First-principles data

r²SCAN+rVV10 run on monoclinic (P21/c) ZrO2 where Sc occupies 6.25% of the cation sites and H occupies 3.12% of the anion sites, zero external stress, random alloy modelled by one Zr30Sc2O62H2 SQS finished: Sc effective coordination number = 6.8, mean Sc bond length = 2.149 Å, Zr effective coordination number = 6.7, mean Zr bond length = 2.139 Å, O effective coordination number = 3.5, mean O bond length = 2.140 Å
r²SCAN+rVV10 run on monoclinic Hf0.5Zr0.5O2 (P21/c) alloyed with Sc and V at 9.38% and 9.38% of the metal sites, respectively, zero external stress, random alloy modelled by one Hf13Zr13Sc3V3O64 SQS finished: Sc effective coordination number = 6.1, mean Sc bond length = 2.125 Å, Hf effective coordination number = 6.4, mean Hf bond length = 2.115 Å, Zr effective coordination number = 6.6, mean Zr bond length = 2.129 Å
r²SCAN+rVV10 run on antipolar o-ZrO2 (Pbca) with 12.5% Sc cation substitution compensated by 3.12% vacancies on the O sublattice, ε_xx = ε_yy = +2% referred to the polar phase's (111) plane, this phase's own lowest-energy orientation, one SQS realization, Zr28Sc4O62 finished: Sc effective coordination number = 6.2, mean Sc bond length = 2.148 Å, Zr effective coordination number = 6.6, mean Zr bond length = 2.151 Å, O effective coordination number = 3.4, mean O bond length = 2.152 Å
r²SCAN+rVV10 run on polar orthorhombic (Pca21) HfO2 with Sc on 12.5% of the cation sites and compensating vacancies on 3.12% of the O sites, clamped to the polar phase's (111) plane at -2% biaxial strain, in its own lowest orientation, one quasi-random Hf28Sc4O62 cell finished: Sc effective coordination number = 6.1, mean Sc bond length = 2.115 Å, Hf effective coordination number = 6.6, mean Hf bond length = 2.114 Å, O effective coordination number = 3.4, mean O bond length = 2.114 Å
r²SCAN+rVV10 run on Sc-doped tetragonal (P42/nmc) Hf0.75Zr0.25O2 with Sc on 12.5% of cation sites and compensating vacancies on 3.12% of O sites, zero external stress, random alloy modelled by one Hf21Zr7Sc4O62 SQS finished: Sc effective coordination number = 6.3, mean Sc bond length = 2.146 Å, Hf effective coordination number = 6.8, mean Hf bond length = 2.141 Å, Zr effective coordination number = 7.0, mean Zr bond length = 2.165 Å